Calculated properties

* P-site vacancy close to the Al₂O₃/InP(001) interface (In-terminated substrate), 1.9 Å into the InP from interface 2, the lower cation-terminated (001) face of InP against Al2O3, at a site bonded to 4 In: HSE06 (remark: one site in one model) net magnetic moment (spin only) in charge state 0 1 Bohr magnetons, minimum In–In distance across the vacancy (q = 0) 3.01 Å, maximum Hirshfeld spin moment on a single atom (In), charge state 0 0.25 Bohr magnetons
* an O vacancy with added S near the interface of amorphous HfO2 on amorphous InGaZn4O7, 0.2 Å into the amorphous HfO2 from interface 1: HSE06 (remark: one site in one model; the defect moves or rebonds away from this site; its depth differs with its charge) net magnetic moment (spin only) in charge state +5 1 Bohr magnetons, shortest interatomic distance from the S atom to a bonded neighbour, O, charge state +5 1.513 Å, IAO atomic charge of S for the defect in charge state +5 1.26 e, maximum Hirshfeld spin moment on a single atom (S), charge state +5 0.48 Bohr magnetons
* O vacancy with added H near the interface of HfO₂/SiO₂ on Si(001) (model 2), 0.8 Å into the amorphous SiO2 from interface 1, the upper (001) face of Si against SiO2: HSE06 (remark: one site in one model; the passivant doesn't stay bonded at the defect) net magnetic moment (spin only) in charge state 0 1 Bohr magnetons, shortest interatomic distance from the H atom to a bonded neighbour, Si, charge state 0 1.486 Å, IAO atomic charge of H for the defect in charge state 0 -0.15 e, maximum Hirshfeld spin moment on a single atom (Si), charge state 0 0.57 Bohr magnetons
* Ga dangling bond (backed by two As and one O) with Si in place of the Ga near the interface of Al2O3 on Ga-terminated GaAs(001), 0.5 Å into the GaAs from interface 2, the lower cation-terminated (001) face of GaAs against Al2O3: HSE06 (remark: one site in one model) net magnetic moment (spin only) in charge state -2 0.00 Bohr magnetons, shortest interatomic distance from the Si atom to a bonded neighbour, As, charge state -2 2.479 Å, IAO atomic charge of Si for the defect in charge state -2 -0.04 e
* substitutional C on the Si site near the Al₂O₃/4H-SiC(0001) interface, 0.6 Å into the 4H-SiC from interface 2, the C face, (000-1), of 4H-SiC against Al2O3, at a site bonded to 4 C: HSE06 (remark: one site in one model) net magnetic moment (spin only) in charge state -2 0.00 Bohr magnetons, shortest bond distance from the C atom, to a neighboring C, charge state -2 1.571 Å, IAO atomic charge of C for the defect in charge state -2 0.11 e
* oxygen vacancy near the SiO₂/Si(110) interface, 0.7 Å into the amorphous SiO2 from interface 1, at a site bonded to 2 Si: HSE06 (remark: one site in one model) net magnetic moment (spin only) in charge state 0 0.00 Bohr magnetons, minimum Si–Si distance across the vacancy (q = 0) 2.53 Å
* vacant O site near the boundary between HfO₂ and GaAs(110), 0.0 Å into the GaAs from interface 1, the upper (110) face of GaAs against HfO2, at a site bonded to 1 Ga + 1 Hf: HSE06 (remark: one site in one model) net magnetic moment (spin only) in charge state -2 0.00 Bohr magnetons, shortest Ga-Hf distance across the vacancy in charge state -2 2.88 Å
* Zn on Hf's site in free-standing monolayer 1T-HfS2: HSE06 (remark: such sites, shapes and spins missed their lab check) N_↑ − N_↓ (q = -2) 0.0 Bohr magnetons, shortest Zn–S bond length, charge state -2 2.59 Å, Bader charge on Zn (q = -2) 1.07 e
* adjacent in-plane (C_S)2 pair in free-standing monolayer 2H-MoS₂: HSE06 (remark: the spin is unsure; may be a broken-symmetry spin state; such sites, shapes and spins missed their lab check) N_↑ − N_↓ (q = -2) 0.0 Bohr magnetons
* single Ni interstitial in amorphous SiOₓ, x = 1.75, charge +1, mean over cells' lowest sites: r²SCAN (remark: the glass is a bond-switching model) total spin magnetic moment 1 Bohr magnetons
* O_i close to the Ge(001)–Al₂O₃ boundary, 1.5 Å into the Ge from interface 2, the lower (001) face of Ge against Al2O3, bonded to 2 Ge at charge 0, bonded to 1 Al + 2 Ge at charge -2: HSE06 (remark: one site in one model) net magnetic moment (spin only) in charge state 0 0.00 Bohr magnetons, shortest interatomic distance from the O atom to a bonded neighbour, Ge, charge state 0 1.744 Å, IAO atomic charge of O for the defect in charge state 0 -0.84 e
* an O vacancy with added H and F near the interface of orthorhombic Hf0.5Zr0.5O2(100) on amorphous SiO2, 0.7 Å into the orthorhombic Hf0.5Zr0.5O2 from interface 1: HSE06 (remark: one site in one model) net magnetic moment (spin only) in charge state +2 0.00 Bohr magnetons
* N_C near the interface of SiO₂ with the polar (0001) and (000-1) faces of 4H-SiC, 1.5 Å into the 4H-SiC from interface 1, the Si face, (0001), of 4H-SiC against SiO2, at a site bonded to 4 Si: HSE06 (remark: one site in one model) net magnetic moment (spin only) in charge state +1 0.00 Bohr magnetons, shortest interatomic distance from the N atom to a bonded neighbour, Si, charge state +1 1.883 Å, IAO atomic charge of N for the defect in charge state +1 -0.93 e
* interface-adjacent In vacancy in the Al₂O₃/In₀.₅Ga₀.₅As(001) heterostructure with a cation-terminated In₀.₅Ga₀.₅As surface, 6.4 Å into the In0.5Ga0.5As from interface 2, the lower cation-terminated (001) face of In0.5Ga0.5As against Al2O3, at a site bonded to 4 As: HSE06 (remark: one site in one model; the defect moves or rebonds away from this site) net magnetic moment (spin only) in charge state +1 0.00 Bohr magnetons, minimum As–As distance across the vacancy (q = +1) 2.47 Å
* an O vacancy near the interface of orthorhombic HfO2(100) on amorphous SiO2, 0.3 Å into the orthorhombic HfO2 from interface 2, at a site bonded to 2 Hf + 1 Si: HSE06 (remark: one site in one model) net magnetic moment (spin only) in charge state -2 0.00 Bohr magnetons, shortest Si-Hf distance across the vacancy in charge state -2 2.67 Å
* regular Si-Si bond + F, near the SiO₂/Si₀.₅Ge₀.₅(001) interface (Si₀.₅Ge₀.₅ strained to Si), 1.6 Å into the Si0.5Ge0.5 from interface 1: HSE06 (remark: one site in one model; its depth differs with its charge) net magnetic moment (spin only) in charge state -1 0.00 Bohr magnetons, shortest interatomic distance from the F atom to a bonded neighbour, Si, charge state -1 1.677 Å, IAO atomic charge of F for the defect in charge state -1 -0.58 e
* interstitial H near the interfaces of the ZrO₂/SiO₂ stack on Si(001), 0.3 Å into the amorphous SiO2 from interface 4, the lower (001) face of Si against SiO2, bonded to 1 O at charge +1, bonded to 1 Si at charge -1: HSE06 (remark: one site in one model; its depth differs with its charge) net magnetic moment (spin only) in charge state +1 0.00 Bohr magnetons, shortest interatomic distance from the H atom to a bonded neighbour, O, charge state +1 0.969 Å, IAO atomic charge of H for the defect in charge state +1 0.39 e
* Si on Ga's site with added H near the interface of Al2O3 on GaN(0001), 3.5 Å into the GaN from interface 1, the Ga face, (0001), of GaN against Al2O3: HSE06 (remark: one site in one model) net magnetic moment (spin only) in charge state 0 0.00 Bohr magnetons
* Si vacancy defect near the (001) Si/Si₂N₂O interface, 9.0 Å into the Si from interface 2, at a site bonded to 4 Si: HSE06 (remark: one site in one model; a broken-symmetry spin state) net magnetic moment (spin only) in charge state 0 0.00 Bohr magnetons, minimum Si–Si distance across the vacancy (q = 0) 2.77 Å, maximum Hirshfeld spin moment on a single atom (Si), charge state 0 0.46 Bohr magnetons
* K_i close to the Si(001)–Si₄O₅N₂ boundary, 0.3 Å into the Si from interface 2, bonded to 1 H + 2 N + 6 O at charge +1, bonded to 1 H + 2 N + 2 O + 2 Si at charge -1: HSE06 (remark: one site in one model) net magnetic moment (spin only) in charge state -1 0.00 Bohr magnetons, shortest interatomic distance from the K atom to a bonded neighbour, O, charge state -1 2.587 Å, IAO atomic charge of K for the defect in charge state -1 0.83 e
* an N vacancy with added Cl near the interface of SiO2 on the polar faces of GaN, 1.3 Å into the GaN from interface 1, the Ga face, (0001), of GaN against SiO2: HSE06 (remark: one site in one model) net magnetic moment (spin only) in charge state +1 1 Bohr magnetons, shortest interatomic distance from the Cl atom to a bonded neighbour, Ga, charge state +1 2.394 Å, IAO atomic charge of Cl for the defect in charge state +1 0.00 e, maximum Hirshfeld spin moment on a single atom (Ga), charge state +1 0.56 Bohr magnetons
* an O vacancy near the interface of GeO2 on Ge(110), 0.3 Å into the amorphous GeO2 from interface 1, at a site bonded to 2 Ge: HSE06 (remark: one site in one model; the carrier is trapped on other atoms nearby) net magnetic moment (spin only) in charge state -1 1 Bohr magnetons, minimum Ge–Ge distance across the vacancy (q = -1) 2.49 Å, maximum Hirshfeld spin moment on a single atom (Ge), charge state -1 0.40 Bohr magnetons
* Al vacancy near the interface of pseudomorphic Al₀.₅Ga₀.₅N on GaN(0001), 3.5 Å into the Al0.5Ga0.5N from interface 2, the N face, (000-1), of GaN against Al0.5Ga0.5N, at a site bonded to 4 N: HSE06 (remark: one site in one model; a broken-symmetry spin state) net magnetic moment (spin only) in charge state +1 0.00 Bohr magnetons, minimum N–N distance across the vacancy (q = +1) 3.54 Å, maximum Hirshfeld spin moment on a single atom (N), charge state +1 0.76 Bohr magnetons
* an O vacancy near the interface of amorphous La2O3 on amorphous HfO2, 4.3 Å into the amorphous HfO2 from interface 1, at a site bonded to 3 Hf: HSE06 (remark: one site in one model) net magnetic moment (spin only) in charge state +1 1 Bohr magnetons, minimum Hf–Hf distance across the vacancy (q = +1) 3.62 Å, maximum Hirshfeld spin moment on a single atom (Hf), charge state +1 0.29 Bohr magnetons
* O vacancy near the interface of a-Al₂O₃ on ML MoS₂, 2.1 Å into the amorphous Al2O3 from interface 1, at a site bonded to 3 Al: HSE06+D3(BJ) (remark: one site in one model) net magnetic moment (spin only) in charge state 0 0.00 Bohr magnetons, minimum Al–Al distance across the vacancy (q = 0) 2.90 Å
* single Rh interstitial in amorphous SiOₓ, x = 1.75, charge 0, mean over cells: r²SCAN (remark: the glass is a bond-switching model) M_tot at the migration IS 1 Bohr magnetons, shortest interatomic distance to Rh in the initial state of migration 2.16 Å, lattice strain energy of the amorphous network before the migration jump 3.54 eV
* one N atom on free-standing monolayer h-BN with a 21.8° tilt boundary of pentagons and heptagons, with B-B bonds, the relaxed defect's two sides differ, and one is called the upper, where it lands from above: rev-vdW-DF2 on r2SCAN+rVV10 geometries net magnetic moment 1 Bohr magnetons
* interstitial O near the interface of amorphous ZrO2 on amorphous SiO2, 0.8 Å into the amorphous ZrO2 from interface 1, bonded to 2 O at charge +2, bonded to 3 Zr at charge -2: HSE06 (remark: one site in one model; the defect moves or rebonds away from this site) net magnetic moment (spin only) in charge state 0 0.00 Bohr magnetons, shortest interatomic distance from the O atom to a bonded neighbour, Zr, charge state 0 2.076 Å, IAO atomic charge of O for the defect in charge state 0 -0.81 e
* O vacancy near the amorphous La₂O₃/amorphous SiO₂ interface, 6.0 Å into the amorphous SiO2 from interface 1, at a site bonded to 2 Si: HSE06 (remark: one site in one model) net magnetic moment (spin only) in charge state -1 1 Bohr magnetons, minimum Si–Si distance across the vacancy (q = -1) 5.05 Å, maximum Hirshfeld spin moment on a single atom (Si), charge state -1 0.66 Bohr magnetons
* W on Ga's site with added H near the interface of amorphous Al2O3 on β-Ga2O3(-201), 7.0 Å into the β-Ga2O3 from interface 1: HSE06 (remark: one site in one model; the passivant doesn't stay bonded at the defect) net magnetic moment (spin only) in charge state +3 1 Bohr magnetons, maximum Hirshfeld spin moment on a single atom (W), charge state +3 0.78 Bohr magnetons
* one N atom on free-standing 1H-MoS₂ monolayer doped with one O on an upper-face S site, at its deepest site: rev-vdW-DF2 on r2SCAN+rVV10 geometries (remark: bonds of the sheet break open) net magnetic moment 1 Bohr magnetons
* H interstitial near the Al₂SiO₅/GaN(0001) interface, 0.3 Å into the GaN from interface 2, the N face, (000-1), of GaN against Al2SiO5, bonded to 1 N at charge +1, bonded to 1 Si at charge -1: HSE06 (remark: one site in one model; the H stays a proton, with its electrons on the stack's own atoms) net magnetic moment (spin only) in charge state 0 1 Bohr magnetons, shortest interatomic distance from the H atom to a bonded neighbour, N, charge state 0 1.052 Å, IAO atomic charge of H for the defect in charge state 0 0.21 e, maximum Hirshfeld spin moment on a single atom (Si), charge state 0 0.42 Bohr magnetons